Within r2SCAN, MgZr12Al3 (P4/mmm) is found to have a density of 5.84 g/cc, a signed distance to the hull of all other phases (positive above) of 12 meV per atom, a cohesive energy of 5.27 eV per atom and an electronic DOS g(EF) of 0.83 per eV per atom.
triclinic V8Bi7TlO32 (P1) (spin-unpolarized) was studied in r2SCAN, where its density equals 6.77 g/cc and its cohesive energy equals 5.11 eV per atom.
monoclinic SnZn2GeN4 (Pc) was studied in r2SCAN+rVV10, where its density equals 6.39 g/cc and its cohesive energy equals 4.03 eV per atom.
tetragonal Sn2Al3RbAs6 (I-4m2) was studied in r2SCAN+rVV10, where its density equals 4.49 g/cc, its signed distance to the hull of all other phases (positive above) equals 80 meV per atom and its cohesive energy equals 3.51 eV per atom.
Within r2SCAN, Mo13C10 (Immm) is found to have a density of 8.89 g/cc, a signed distance to the hull of all other phases (positive above) of 129 meV per atom, a cohesive energy of 6.50 eV per atom and an electronic DOS g(EF) of 0.33 per eV per atom.
rhombohedral PbInNi3S2 (R-3m) was studied in r2SCAN, where its density equals 7.92 g/cc, its signed distance to the hull of all other phases (positive above) equals 9 meV per atom, its cohesive energy equals 4.01 eV per atom and its electronic DOS g(EF) equals 0.47 per eV per atom.
Within r2SCAN, orthorhombic HfBeMgO4 (Pnma) is found to have a density of 6.13 g/cc, a signed distance to the hull of all other phases (positive above) of 108 meV per atom and a cohesive energy of 6.55 eV per atom.
orthorhombic NiZnGeO4 (Imma) was studied in r2SCAN+U, where its density equals 6.04 g/cc and its signed distance to the hull of all other phases (positive above) equals 17 meV per atom.
Measurements on AlTi2N (P63/mmc) find a density of 4.3 g/cm³ (hexagonal H phase, calculated from lattice parameters). AlTi2N MAX phase was studied in r2SCAN, where its density equals 4.35 g/cc, its signed distance to the hull of all other phases (positive above) equals -41 meV per atom, its cohesive energy equals 5.73 eV per atom and its electronic DOS g(EF) equals 0.46 per eV per atom.
Within r2SCAN, Zr4MoRuC2N2 (Pmma) is found to have a density of 7.80 g/cc, a signed distance to the hull of all other phases (positive above) of 25 meV per atom, a cohesive energy of 7.16 eV per atom and an electronic DOS g(EF) of 0.29 per eV per atom.
Within r2SCAN+rVV10, trigonal Y7Na2 (P-3m1) is found to have a density of 3.64 g/cc, a cohesive energy of 3.57 eV per atom and an electronic DOS g(EF) of 0.731 per eV per atom.
tetragonal Cd4Cs5As2Te2I3 (P4/mmm) was studied in r2SCAN, where its density equals 5.06 g/cc.